Simulation summary

Compound  Symmetry  Method  Result  expt.
Cs3Pb3Bi  P21/m  DFT-r2SCAN  formation energy -0.4 eV/atom  -
K2O  R-3m  vdW-DF3-opt2  formation energy -1.1 eV/atom  K2O (cubic, Fm-3m): formation enthalpy = -363.2 kJ/mol, or -1.255 eV/atom (298.15 K)
elpasolite Cs$_2$NaLuCl$_6$  No. 225  r2SCAN with spin-orbit coupling  spin splitting at the valence edge in r2SCAN 0.000 meV; Rashba coefficient of the valence edge in r2SCAN 0.00 eV Å; split-off energy of the conduction edge in r2SCAN 0.175 eV; spin splitting at the conduction edge in r2SCAN 0.000 meV; Rashba coefficient of the conduction edge in r2SCAN 0.00 eV Å  -
Ba3Ca3GaBi2  P-62m  r2SCAN+rVV10  magnetic moment 0.1 μB/atom  -